First-principles data

N vacancy in the interfacial region of pseudomorphic Al0.5Ga0.5N on GaN(0001), 1.5 Å into the Al0.5Ga0.5N from interface 2, the N face, (000-1), of GaN against Al0.5Ga0.5N, at a site bonded to 2 Al + 2 Ga | HSE06 hybrid DFT (remark: one site in one model; a metastable level; this method missed its lab check) | thermodynamic charge-state transition energy (+2/+1) from the valence band top of Al0.5Ga0.5N 0.76 eV | E_CBM(Al0.5Ga0.5N) − ε(+2/+1) 3.39 eV